compound  symmetry  system  method  remark  result
lone S ad-atom on Al(110)  -  -  transition-state theory on r2SCAN+rVV10  this method missed its lab check on barriers; a lower route may have been missed  Γ$_{hop}$ per path in the second easiest direction at 25 °C 860 s⁻¹; Γ$_{hop}$ per path in the second easiest direction at 100 °C 70000 s⁻¹; Γ$_{hop}$ per path in the second easiest direction at 250 °C 1.1e+07 s⁻¹; Γ$_{hop}$ per path in the second easiest direction at 400 °C 1.7e+08 s⁻¹
splitting of surface-bound N$_2$H$_4$ into surface-bound NH$_2$NH and H on the molybdenum (110) surface already carrying 2.3 ethylcyclopentadienyl ligands per square nanometer  -  periodic surface cell of 1.75 square nanometres  RPBE//rev-vdW-DF2  not checked against measurements  reaction energy E$_{rxn}$, non-interacting separate adsorbates -0.59 eV
isolated slab with 6 metal-atom layers built from bulk P21/c ZrO$_2$ in the (001) orientation  -  2 Lu_Zr and 1 V_O in a bare 2×1 cell of 54 Å², dopants in the first subsurface cation layer  r2SCAN+rVV10  not checked against measurements; includes a move of the O vacancy to the surface  mean change on doping in the bond vectors of cation layer 1, counted from the face near the dopants 0.41 Å; mean change on doping in the bond vectors of cation layer 2, counted from the face near the dopants 0.28 Å; mean change on doping in the bond vectors of cation layer 3, counted from the face near the dopants 0.05 Å; mean change on doping in the bond vectors of cation layer 4, counted from the face near the dopants 0.02 Å; mean change on doping in the bond vectors of cation layer 5, counted from the face near the dopants 0.01 Å; mean change on doping in the bond vectors of cation layer 6, counted from the face near the dopants 0.01 Å
amorphous Al$_2$O$_3$ on an amorphous In$_3$GaZn$_2$O$_8$ substrate  -  O atom (bonded to 1 H at 0.99 Å, 1 Zn at 2.00 Å and 2 In at 2.17 to 2.18 Å; bonded to the added H; 7.3 Å into the amorphous In3GaZn2O8 from the interface) at interstitial H (charge +1; 6.8 Å into the amorphous In3GaZn2O8 from the interface) in a stack  HSE06 ΔSCF  atoms' shifts narrowly missed their lab check; one small model of the interface  XPS binding-energy shift of O 1s from the same atom's defect-free value 2.57 eV
alpha-quartz SiO$_2$  -  substitutional carbon impurity at the oxygen site neighboring a substitutional fluorine impurity at the oxygen site, net spin moment: 0 μB for charge +3, 1 μB for charge +2  HISS  one charge is never the lowest (negative U); the pair isn't bound at some charges; an unsure charge correction; this method missed its lab check  (+3/+2) charge transition level above the VBM 1.70 eV; (+3/+2) charge transition level below the CBM 7.28 eV
amorphous In-Zn oxide (In:Zn = 1:3)  -  O atom (bonded to 1 In and 3 Zn; 2.76 Å from the defect) at interstitial H (charge -1; as H on metal; nearest metals In at 1.8 Å, Zn at 2.5 Å, Zn at 2.6 Å, Zn at 2.7 Å and Zn at 3.2 Å)  HSE06 on r2SCAN geometries  such values missed their lab check; a learned potential made the glass; usually not the lowest form at this charge  ¹⁷O quadrupole coupling C_Q (eQV_zz/h) 1.46 MHz
NbN  #225  under uniaxial strain perpendicular to (100), in-plane lattice parameters fixed  r²SCAN  in r2SCAN the structure is unstable, or nearly so, even before it's strained  volumetric strain at a tensile strain of 18% 18.0 %
the reaction (Cp)* → cyclo[CCHCHCHCH]* + H* on Ni-terminated δ-Ni2Si(100) (axes b < a < c) precovered with 15.3 Si per nm²  -  1.05 nm² cell  optB88-vdW//rev-vdW-DF2  the same calculation in rev-vdW-DF2 missed its lab check on clean surfaces' barriers; the surface itself rearranges; the barrier may be too high, as the path starts above the reactants' lowest state  intrinsic activation energy of the surface step, from the adsorbed reactant 1.65 eV
lone calcium atom on a free-standing one-layer GaS membrane with one missing S atom in the top face  -  adsorbed from above, 63-atom sheet supercell  HSE06+rVV10 on r2SCAN+rVV10 geometries  -  E$_{HOMO}$ vs. vacuum level on the side with the atom -4.71 eV; lowest unoccupied eigenvalue aligned to the electrostatic vacuum potential on the atom's side -2.92 eV
gaseous PdCl2(tmeda)  -  name: dichloro(tetramethylethylenediamine)palladium  binary-encounter-Bethe (BEB) theory on Hartree-Fock orbitals with an ωB97M-V threshold  not checked against measurements; its ionization threshold is unsure  total electron ionization (EI) cross-section maximum 30.9 Å²; electron energy at the ionization cross section maximum 77 eV
F⁻ attack on a SiF$_3$-N(CH$_3$)$_2$ cluster representing SiCN with Si–N bond rupture in aqueous medium  -  3 extra explicit H2O, [etchant] = 1 M, associative pathway  DLPNO-CCSD(T)/CBS//B3LYP-D4 plus ωB97M-V/SMD solvation  this method missed its lab check; in ωB97M-V/SMD it lies below a neighboring minimum, so is no barrier from that side  G(TS1) − G(separated reactants) for Si–F formation at 25 °C 40.5 kJ mol⁻¹; G(TS2) − ΣG(isolated reactants) for the Si–O bond-forming step at 25 °C 12.7 kJ mol⁻¹; G$_{rel}$ of the 3rd TS (3 H transfers, T = 25 °C, separated reactants as reference) 20.7 kJ mol⁻¹
InP  #216  ordered substitutional alloy with Mg occupying 1/8 of the In sites, charge-neutral In$_7$MgP$_8$ cell with F$\bar{4}$3m symmetry  RPBE  -  lattice constant a$_{avg}$ expressed for the parent unit cell 6.000 Å
bare Pd(111)  -  ordered monolayer of the carboxylic acid C9H18O2 (R-COOH → RCOO* + ½ H2, R = octyl)  optB88-vdW on rev-vdW-DF2 geometries  not checked against measurements; r2SCAN+rVV10's magnetism here may be an artefact; a small difference, which magnifies errors  reaction energy ΔE$_r$ per molecule inserted into the monolayer (from 3.81 to 4.36 molecules/nm², negative if downhill) -0.9 eV; reaction energy ΔE$_r$ per molecule inserted into the monolayer (from 4.36 to 5.09 molecules/nm², negative if downhill) -1.0 eV
SiH$_3$ on the fully Si–H terminated Si(111) surface  -  non-dissociative adsorption, θ = 0.87 nm⁻²  ωB97M-V//r2SCAN+rVV10  not checked against measurements; at best metastable, as a reacted form is lower in r2SCAN+rVV10  binding energy to the surface (negative if bound) -0.24 eV
the second transition state in the aqueous cleavage of the Si-N bond of Si(CH3)2(NH2)-NHSiH3 (a cluster model of SiCN) by two HF  -  3 further explicit waters, etchant at 1 mol/L, its parts already together, associative path; at this point: 2 H transfers  ωB97M-V/SMD//B3LYP-D4  -  Si-N Wiberg bond order (bond to the leaving group) 0.68; IAO partial charge of the central Si 1.63 e; net atomic charge of the leaving N from IAO population analysis -1.08 e
α-Ga$_2$O$_3$ (R-3c) doped with Si on 6.25% of the Ga sites (2.6×10²¹ cm⁻³)  -  non-SOC calculation, ordered array of neutral impurities, host at its undoped r2SCAN lattice constants  HSE06 on r2SCAN geometries  not checked against measurements  rigid-band E$_F$ − E$_{CBM}$ of the pure host at equal electron concentration 1.841 eV; density of states at the Fermi energy for a rigid-band model of the pristine host with equal electron density 2.9e+21 per eV per cm³
6-layer stack of BN in Ab Bc Ab Ca Ab Bc stacking  -  stacking notation starts at the bottom, capitals mark anions  r2SCAN+rVV10  not checked against measurements  binding energy per interface between layers 21.71 meV Å⁻²
fluorinated ($\bar{1}$11) face of monoclinic-phase HfO$_2$ carrying 18.3 fluorine atoms per square nanometer  -  F atom (bonded to Xe) of intact adsorbed XeF2, θ = 0.76 nm⁻²  HSE06 ΔSCF on r2SCAN+rVV10 geometries  its lab check passed, but had no case like this; the surface is metastable, as it has a lower form; a bond of the surface opens; less sure, as electrons probably drifted into a level that the hole pulls down  BE(F 1s) relative to E$_{vac}$ of the surface prior to adsorption (single-line experimental calibration) 692.36 eV
NiAl  Pm-3m  randomly placed Si atoms on Al sites, 11.8 per 100 lattice sites, or 24% of the Al sites  PBEsol  -  Fermi-level DOS per atom 0.33 states/(eV atom)
otherwise clean GaN(10$\bar{1}$0) with one Mg atom in the nearest like top site that isn't bonded to the site  -  reaction H* + H* → H2(g) (recombinative desorption) at two bonded surface atoms (Ga-H and N-H), 1.32 nm² simulation cell  r2SCAN+rVV10  -  transition-state Bader charge of the reacting Ga atom 1.63 e; transition-state Bader charge of the reacting N atom -1.61 e
HfZrO4  Pc  F on O's site next to Ti on Hf's site, polar orthorhombic phase, Hf and Zr in alternate (001) planes, charge -1, spin 1, on the O site with 2 Hf and 1 Zr at a mean 2.11 Å, about C1 symmetry, nucleus: Hf with 7 O at 2.06 to 2.29 Å, 3.5 Å from the atom with the most spin  HSE06  hardly checked against measurements for such a metal; the isotropic part lacks core polarization  isotropic hyperfine coupling constant of ¹⁷⁷Hf 2.91 MHz; ¹⁷⁷Hf anisotropic hyperfine parameter b (A∥ = a + 2b) 0.13 MHz
amorphous In-Ga-Zn oxide (In:Ga:Zn = 3:1:1)  -  Ga atom (bonded to 4 O; 2.88 Å from the defect) at an O vacancy (charge 0; the missing O was bonded to 3 In and 1 Zn; nearest metals In at 1.8 Å, In at 2.1 Å, Zn at 2.4 Å, In at 2.4 Å and Ga at 2.9 Å)  r²SCAN  such values missed their lab check; a learned potential made the glass  nuclear quadrupole coupling constant C_Q of ⁷¹Ga -13.2 MHz; asymmetry parameter of the nuclear quadrupole interaction 0.34
clean Ge(001)-2×1  -  reaction SnCl2(g) → SnCl2* (addition to dangling bonds; the Sn atom bridges the two sites) at neighbouring atoms of two dimers in one row (bare Ge and bare Ge), 2.56 nm² cell  transition-state theory on HSE06-D3(BJ)//r2SCAN+rVV10  r2SCAN+rVV10 missed its lab check on barriers; a barrierless path may exist; a lower path may exist; the saddle may be that of another motion  log10 of the surface reaction rate constant in s⁻¹, starting from the adsorbed state, at 300 °C 8.2; log10 of the surface reaction rate constant in s⁻¹, starting from the adsorbed state, at 400 °C 8.9; log10 of the surface reaction rate constant in s⁻¹, starting from the adsorbed state, at 500 °C 9.4
transition state for diffusion of F into the Al-terminated θ-CuAl2(001) surface  -  9.6 at./nm² of adsorbed F (7 per simulation cell), path linking the weakest-bound atom's most stable surface and subsurface (to 2.15 Å depth) sites, others as surface spectators  rev-vdW-DF2  the layer reconstructs the surface, and other reconstructions may be lower; a whole plane shifted sideways, so it may depend on the slab's size; the saddle leads to a state with a displaced host atom  F height above the topmost atoms of the clean surface -0.92 Å; d$_{min}$(F–Al) 1.88 Å; minimum separation between this F and the remaining F adatoms 2.38 Å; atoms-in-molecules (AIM) charge of fluorine -1.03 e
Ge dangling bond bonded to two Si atoms and one Ge atom near the interface between SiO$_2$ and fully relaxed Si$_{0.5}$Ge$_{0.5}$(001)  -  1.4 Å into the Si0.5Ge0.5 from interface 1, total charge +1, reaction: Ge-H + H on an anion → bare Ge + H2  r²SCAN  one path at one site in one model; the reactants have a lower arrangement; the same calculation in HSE06 missed its lab check  ΔE‡ (forward) 0.06 eV; reaction energy -0.35 eV
thallium-doped 4H-SiC (P6_3mc) containing 3.0×10²¹ cm⁻³ of substitutional Tl_C (6.25% of that sublattice)  -  neutral dopants periodically arranged on hexagonal sites (4 Si neighbors, symmetry 3m), undoped lattice constants from r2SCAN, SOC omitted  HSE06 on r2SCAN geometries  not checked against measurements; the structure may be peculiar to so small a cell; another form is close in energy, and other methods may prefer it  doped-to-pristine valence band velocity ratio with band folding removed, at the level reached by one hole per dopant 0.73; surviving spectral weight of the unfolded band (VB, at the energy for 1 hole/dopant) 64 %; thallium share of the valence band at the level one hole per dopant would reach 0.3 %; undoped-host share of the valence band on the replaced atom at the Fermi level for one hole per dopant 4.6 %
gaseous Si(NMe2)(OH)  -  name: (dimethylamido)(hydroxo)silicon  G0W0@ωB97X-D3(BJ)//ωB97X-D3(BJ)  not checked against measurements  BE of occupied level 12 (levels counted from the highest, degeneracies grouped) 20.9 eV; BE of occupied level 13 (levels counted from the highest, degeneracies grouped) 23.1 eV; BE of occupied level 14 (levels counted from the highest, degeneracies grouped) 27.9 eV; BE of occupied level 15 (levels counted from the highest, degeneracies grouped) 31.1 eV
pristine Ta(110)  -  ordered monolayer of the sulfonic acid C18H38O3S (R-SO3H → RSO3* + ½ H2, R = octadecyl), 4.35 × 10¹⁴ molecules/cm², 1 per cell  rev-vdW-DF2  this kind of calculation missed its lab check; such changes were mostly too negative; its size may be too small, as electrons can leak through the layer  ΔWF upon coating -3.44 eV
hexagonal La$_2$O$_3$  #164  substitutional chromium impurity at the lanthanum site, charge -2, spin 5/2, about C1 symmetry, nucleus: La with 8 O at 2.35 to 2.92 Å, 5.52 Å from the atom with the most spin  PBEsol on HSE06 geometries  this charge is never the stable one; the ground state is unsure  site spin magnetisation (Voronoi-cell integration) 0.006 electrons
Ru_Al at the Al-terminated θ-CuAl$_2$(001)/O-terminated α-quartz SiO$_2$(0001) coincidence interface  -  one solute per 1.08 nm² of interface, lattice-matched at 3:5 surface cells with a 15° twist, mismatch strain of 3.5% and -0.4% taken up by SiO$_2$  RPBE  not checked against measurements; an idealized interface, with no sites tried inside the SiO2; the partner has distorted; a lower, rearranged form isn't counted; may depend strongly on the coverage; the solute relaxes over 1 Å off that site  energy change on moving the solute from a substitutional site in bulk CuAl$_2$ to the most stable segregation site -0.83 eV
diamond (C)  -  silicon-vacancy complex, net spin moment: 1 μB for charge +1, 2 μB for charge 0  DD-r2SCAN  the carrier changes its orbital on the way; such barriers missed their lab check, and real ones can be far lower  hole capture barrier from Marcus theory (initial charge state 0) 0.01 eV
V_C near the nitrided SiO$_2$/4H-SiC interface on the polar faces  -  1.3 Å into the 4H-SiC from interface 1, the Si face, (0001), of 4H-SiC against nitrided SiO2, at a site bonded to 4 Si, Fermi level at the VBM of 4H-SiC, against graphite  HSE06  one site in one model; not checked against measurements  E$_{form}$(q = 0) 4.12 eV; E$_{form}$(q = -1) 6.93 eV; E$_{form}$(q = -2) 10.05 eV